DFT results

Crystal	Space group	System	Theory	Surface energy [J/m²]
LiSbTe2(10-10) slab	P-3m1	14.8 Å thick layer	PBEsol	0.34